DFT results

RPBE predicts that aluminum nitride in F4̄3m, No. 216 (remark: doubtful) has a hole mass (harmonic mean over directions) of 0.664 m_e.
r2SCAN+rVV10 predicts that Ba₃HfTi₂O₉ in P4mm, No. 99 (remark: doubtful) has a hole mass (harmonic mean over directions) of 1.275 m_e.
PBE predicts that Mg₂SnGeN₄ in Pc, No. 7 (under biaxial strain of -1% in the (001) plane) has a hole mass (harmonic mean over directions) of 0.488 m_e.
r2SCAN gives Sr₂BiTaO₆ in Pmm2, No. 25 (P = 6 GPa) (remark: doubtful) a hole mass (harmonic mean over directions) of 1.124 m_e.